Computed values

1. InGaZnO4 (amorphous, bare surface), surface In atom (bonded to 3 O, and to O of the adsorbate; 1.5 Å below the adsorbate-free surface's top heavy atom) beside reacted H2O (split into OH (on Ga and In) and H (on O)), adsorbed at a surface density of 0.86 × 10¹⁴ per cm²: HSE06 ΔSCF on r2SCAN+rVV10 geometries (remark: its lab check passed, but had no case like this; one small patch, and a learned potential made the glass; other products may be lower) XPS chemical shift of In 3d5/2 from the substrate component 0.83 eV
2. bare bixbyite In2O3(111), surface In atom (bonded to 4 O, and to Cl of the adsorbate; 0.8 Å below the adsorbate-free surface's top heavy atom) beside the adsorbed product of the step HfCl4 → HfCl3* + Cl*, coverage 0.56 per nm²: r2SCAN ΔSCF on r2SCAN+rVV10 geometries (remark: its lab check passed, but had no case like this; the product may have lower forms) XPS chemical shift of In 3d5/2 from the substrate component 0.37 eV, initial-state component of the In 3d5/2 binding energy shift with respect to the substrate line 0.30 eV, final-state relaxation term in BE(In 3d5/2) − BE(substrate In 3d5/2) 0.07 eV